wurtzite aluminum nitride, C_Al defect, charge +2, spin 1/2, about Cs symmetry, nucleus: Al with 4 N at 1.89 to 1.90 Å, 4.61 Å from the atom with the most spin, mean of 2 alike by DD-PBE0 on HSE06 geometries (remark: the isotropic part lacks core polarization) → isotropic hyperfine parameter a for ²⁷Al 4.67 MHz, ²⁷Al dipolar hyperfine coupling b (A_∥ = a_iso + 2b) 1.17 MHz
As-substituted 4H-SiC (P63mc, 2.78% of C atoms replaced, dopant density 1.3×10²¹ cm⁻³), neutral dopant in a periodic supercell, hexagonal site with 4 Si neighbors, undoped r2SCAN lattice parameters, 3m site symmetry, without SOC by TASK on r2SCAN geometries (remark: not checked against measurements; another form is close in energy, and other methods may prefer it) → height of the Fermi level above the conduction band bottom for rigid-band doping of the pure crystal to the same free-electron density 0.431 eV, Fermi-level density of states N(E_F) for the same number of electrons in rigid host bands 7.2e+21 per eV per cm³
gaseous BrNO, name: nitrosyl bromide by B2GP-PLYP-D3(BJ)//ωB97X-D3(BJ) (remark: not checked against measurements; not a one-electron transition, so may not be a spectrum's first strong band) → vertical photodetachment energy of the anion (loosely associated fragments) 3.25 eV
solid Ti2(OiPr)4Cl4, molecular crystal, space group P21/c, Z = 2 in the primitive cell by r2SCAN+rVV10//rev-vdW-DF2 (remark: the same calculation in rev-vdW-DF2 missed its lab check on differences between like compounds; melting and decomposition are ignored; a very soft mode may overstate the entropy and pressure) → log10(p_vap/Pa) at -25 °C -4.4, log10(p_vap/Pa) at 25 °C -0.4, log10(p_vap/Pa) at 75 °C 2.5, temperature at which the vapour pressure of the solid reaches 1 Torr 341 K